Computed values

hydroxylated m-ZrO$_{2}$($\bar{1}$11) surface (4.5 bridging OH/nm²), reaction C4H9O2* + H2O → C4H10O2 + OH* at a full inhibitor layer of butanal (bound by butanal + H* → C4H9O*; 3.0 per nm²), 1.33 nm² cell, gas at 10 Pa / transition-state theory on HSE06-D3(BJ)//r²SCAN+rVV10 (remark: r2SCAN+rVV10 missed its lab check on layers' densities and losses) / E$_{a}$ for desorption of the gaseous product (Arrhenius, 250 °C) 1.45 eV / log10 k in s⁻¹ for the product desorption step at 250 °C 4.9
amorphous SiO2 with 4.1 OH per nm², carrying the product of O-H* + Ru(EtCp)(dmpd) → O-Ru(EtCp)* + Hdmpd, reaction Ru(EtCp)* + H2 → RuH* + EtCpH, 1.45 nm² cell, gas at 10 Pa / transition-state theory on rev-vdW-DF2//r²SCAN+rVV10 (remark: not checked against measurements; a structure isn't fully relaxed; one patch of a glass that a learned potential made; the precursor's own reaction is doubtful; the reference surface isn't in its lowest form; the reference surface relaxed to a lower form; the slab has a lower form; with estimated vibrations) / E$_{a}$ for desorption of the gaseous product (Arrhenius, 250 °C) 3.69 eV / log10 k in s⁻¹ for the product desorption step at 250 °C -16.3
a-TiO$_{2}$ (4.1 OH/nm²), reaction O-H* + Hf(NMe2)4 → O-Hf(NMe2)3* + HNMe2 (Hf(NMe2)4 = tetrakis(dimethylamido)hafnium) at a full inhibitor layer of 3-hexyne (bound by hexyne + H* → C6H11*; 2.7 per nm²), less one molecule per cell,, 1.46 nm² cell, gas at 10 Pa / transition-state theory on r²SCAN+rVV10 (remark: not checked against measurements; one patch of a glass that a learned potential made; the separated products may be too high; with estimated vibrations) / E$_{a}$ for desorption of the gaseous product (Arrhenius, 250 °C) 0.66 eV / log10(A$_{des}$ / s⁻¹) for the gaseous product at 250 °C 18.0 / log10 k in s⁻¹ for the product desorption step at 250 °C 11.6
amorphous Si3N4 with 4.3 NH2 and 4.3 NH per nm², reaction N-H* + SiMe3Cl → N-SiMe3* + HCl (SiMe3Cl = chlorotrimethylsilane), 1.16 nm² cell, gas at 10 Pa / transition-state theory on r²SCAN+rVV10 (remark: not checked against measurements; its edge-sharing tetrahedra may be unusually reactive; one patch of a glass that a learned potential made; the adsorbed by-product has given its proton to another atom; the slab has a lower form) / E$_{a}$ for desorption of the gaseous product (Arrhenius, 250 °C) 0.63 eV / log10(A$_{des}$ / s⁻¹) for the gaseous product at 250 °C 16.0 / log10 k in s⁻¹ for the product desorption step at 250 °C 10.0
amorphous WO3 with 4.1 OH per nm² (a model of tungsten's native oxide), reaction O-H* + Ru(acac)2(CO)2 → O-Ru(acac)(CO)2* + Hacac (Ru(acac)2(CO)2 = bis(acetylacetonato)dicarbonylruthenium), 1.46 nm² cell, gas at 10 Pa / transition-state theory on HSE06-D3(BJ)//r²SCAN+rVV10 (remark: not checked against measurements; one patch of a glass that a learned potential made) / E$_{a}$ for desorption of the gaseous product (Arrhenius, 250 °C) 0.82 eV / log10 k in s⁻¹ for the product desorption step at 250 °C 10.7
disordered RuO2 layer on Ru(0001), with 3.8 OH per nm² (a model of ruthenium's native oxide), reaction O-H* + MoF6 → O-MoF5* + HF, 1.57 nm² cell, gas at 10 Pa / transition-state theory on optB88-vdW//r²SCAN+rVV10 (remark: not checked against measurements; its electronic state is in doubt; one patch of a glass that a learned potential made; the reference surface relaxed to a lower form) / E$_{a}$ for desorption of the gaseous product (Arrhenius, 250 °C) 0.59 eV / log10 k in s⁻¹ for the product desorption step at 250 °C 10.2
a-Ta$_{2}$O$_{5}$ (4.7 OH/nm²), reaction AcOH* → AcOH at a full inhibitor layer of acetic acid (bound by AcOH + OH* → C2H3O2* + H2O; 3.9 per nm²), 1.27 nm² cell / transition-state theory on optB88-vdW//r²SCAN+rVV10 (remark: r2SCAN+rVV10 missed its lab check on layers' densities and losses; one patch of a glass that a learned potential made; the slab has a lower form; with estimated vibrations) / E$_{a}$ for desorption of the gaseous product (Arrhenius, 250 °C) 0.50 eV / log10 k in s⁻¹ for the product desorption step at 250 °C 11.5
amorphous Al2O3 with 7.2 OH per nm², reaction O-H* + WOCl4 → O-WOCl3* + HCl, 1.11 nm² cell, gas at 10 Pa / transition-state theory on ωB97M-V//r²SCAN+rVV10 (remark: not checked against measurements; one patch of a glass that a learned potential made; other bonds change too; the slab has a lower form) / E$_{a}$ for desorption of the gaseous product (Arrhenius, 250 °C) 0.45 eV / log10 k in s⁻¹ for the product desorption step at 250 °C 9.9